Simulation summary

[DFT (r2SCAN)] platinum interfacial diffusion at the coincidence-lattice interface of Cu(111) against Ta-terminated WC-type TaN(0001), periodic interface cell with 4:3 surface cells, 30° between the lattices, TaN strain -0.6% × -0.6% (remark: this method missed its lab check; an idealized interface): energy of Pt in the substitutional position above its ground-state configuration there = 0.00 eV, energy difference between the substitutional Pt–vacancy pair on Cu sites and the most stable state of Pt there = 0.51 eV
[RPBE] Pt diffusion along the [1-210] symmetric tilt boundary with a (10-11) boundary plane in hcp Ru (remark: the same calculation in r2SCAN missed its lab check): energy of Pt in the substitutional position above its ground-state configuration there = 0.00 eV, energy difference between the substitutional Pt–vacancy pair on Ru sites and the most stable state of Pt there = 1.60 eV